Crystal  Symmetry  System  Functional  Remark  Isotropic ¹⁷⁷Hf hyperfine coupling a [MHz]  Axial ¹⁷⁷Hf hyperfine coupling b (A∥ = a + 2b) [MHz]
monoclinic hafnia  P2₁/c, #14  Moᵢ center, charge -1, spin 1/2, about C1 symmetry, nucleus: Hf with 7 O at 2.04 to 2.25 Å, 5.28 Å from the atom with the most spin  DFT-HSE06  hardly checked against measurements for such a metal; the isotropic part lacks core polarization  6.00  0.64